[hybrid DFT (HSE06)] monoclinic hafnium(IV) oxide (space group P21/c, no. 14), Lu–Cu defect pair (Lu_{Hf}–Cu_{i}), charge +1, spin 1/2, about C1 symmetry, nucleus: O with 1 Cu at 1.91 Å, 2 Hf at 2.11 to 2.18 Å and 1 Lu at 2.25 Å, 1.91 Å from the atom with the most spin: ¹⁷O HFC principal value Aii (lowest in magnitude) = -23.0 MHz, ¹⁷O principal hyperfine coupling constant (middle by magnitude) = -23.2 MHz, ¹⁷O principal hyperfine coupling constant (largest in magnitude) = -72.3 MHz, core spin-polarisation contribution to A_iso(¹⁷O) = 13.0 MHz
[HSE06 on r²SCAN geometries] amorphous In2O3, In atom (neighbours O at 2.12, 2.14, 2.18, 2.21, 2.22 and 2.29 Å; nearest metal In at 3.00 Å; 4.63 Å from the defect) at an O vacancy with one H 3.3 Å away (charge 0; as H on metal; the missing O was bonded to 3 In; the metals nearest to the vacant site are In at 1.6 Å, In at 2.1 Å, In at 2.4 Å, In at 3.1 Å and In at 3.8 Å) (remark: not checked against measurements; a learned potential made the glass; this method's Ga and In couplings were 30 to 70% too small in two measured radicals; the isotropic part lacks core polarization; this form is never the stable one in HSE06): ¹¹⁵In Fermi contact hyperfine coupling = 85.0 MHz, ¹¹⁵In hyperfine coupling tensor principal component (smallest in magnitude) = 80.0 MHz, middle eigenvalue of the In-115 hyperfine matrix (ordered by magnitude) = 81.0 MHz, strongest principal hyperfine coupling to the indium-115 nucleus = 95.0 MHz
[optB88-vdW//rev-vdW-DF2] Ru(PhEt)(chd) adsorbed on Ru(0001) precovered with 7.5 CO per nm², 1.59 nm² cell, PhEt: ethylbenzene, chd: 1,3-cyclohexadiene (remark: the same calculation in rev-vdW-DF2 missed its lab check on clean surfaces): adsorption energy (negative values indicate binding) = -1.81 eV, E_ads − E_ads(clean surface), positive if weaker = 0.04 eV
[r²SCAN+rVV10 on r²SCAN geometries] interstitial Rh in OH-containing a-SiO2 at one OH group per six Si, EF − E_VBM = Eg/2 (remark: not checked against measurements; the glass is a bond-switching model): equilibrium charge state = 1 e